DFT results

With r2SCAN, we obtain for monoclinic Sn4O7 (P2_1/c) a density of 6.55 g/cm³, an energy above competing phases of 5 meV/atom and a cohesive energy of 4.77 eV/atom.
With r2SCAN+rVV10, we obtain for monoclinic Ga8Sn3Te17 (Pm) a density of 5.68 g/cm³, an energy above competing phases of 66 meV/atom and a cohesive energy of 3.03 eV/atom.
With HSE06 with spin-orbit coupling where it matters, averaged at 300 K, over all directions, we obtain for trigonal SnTa2O6 (P-31m) a mean hole mass in HSE06 of 0.61 mₑ.
With r2SCAN, we obtain for rhombohedral MgZr3Ni8 (R3m) a mean ε2 of the transitions between bands from 800 to 2500 nm of 59.8, a mean absorption of a small sphere in water from 700 to 1350 nm of 3.3 μm² per μm³ and a mean absorption of a small sphere in water from 400 to 700 nm of 13.9 μm² per μm³.
Calculations on hexagonal Sc3BeB5 (P-62m) with r2SCAN+rVV10 yield a formation energy of -0.74 eV per atom.
With r2SCAN, we obtain for TiCo4Be3 (P4/mmm) a bulk modulus of 209 GPa.
Calculations on monoclinic NdNbO4 (P2/c) with r2SCANh yield an electronic permittivity of 4.34, a lowest optical vibration at Γ of 119 cm⁻¹ and a highest vibration at Γ, with the longitudinal shift of 850 cm⁻¹.
With r2SCAN, we obtain for tetragonal TaReSi4 (P4/mmm) a calculated band gap of 0.00 eV.
Calculations on hexagonal ordered Ba0.5Sr0.5VO3(11-20) (P6_3/mmc) with r2SCAN yield a work function of 3.82 eV.
Calculations on trigonal ordered Hg0.5Cd0.5Te (P3m1) with r2SCAN yield a net magnetic moment of 0.00 μB per atom.
With r2SCAN+rVV10, we obtain for rhombohedral ordered NaSn0.5Ge0.5I1.5Br1.5(0001) (R3) a surface energy of 0.16 J/m².
Calculations on the (101) surface of Rb4SnO4 (P-1) with r2SCAN yield a surface energy of 0.33 J/m².
With r2SCAN's bands fitted to HSE06's (with spin-orbit coupling), we obtain for tetragonal Ag3PSe4 (I-42m) (temperature: 600, bands: hse06, doping: 21) a band gap of the bands used, in HSE06 with spin-orbit coupling, negative for an overlap of 1.29 eV.
Calculations on CuMgV2O7 (P2/c) with r2SCAN+U yield a volume of 12.4 Å³ per atom.
With the Bethe-Salpeter equation (on r2SCAN's bands), we obtain for monoclinic SbB3O6 (C2) (gap: G0W0) a binding energy of the lowest singlet exciton by the Bethe-Salpeter equation of 1.079 eV, a height of the first bright exciton above the lowest singlet of 0.000 meV, a separation of the lowest singlet from the first that isn't dark of 0.000 meV, a total oscillator strength of the first bright exciton of 2.61 per nm³, a best-polarised oscillator strength of the first bright exciton of 7.8 per nm³ and a height of the lowest singlet exciton above the lowest triplet of 1203.9 meV.
Calculations on ZnIn3AsS4 (P1) with r2SCAN+rVV10 yield a shear modulus of 20 GPa and a Young's modulus of 51 GPa.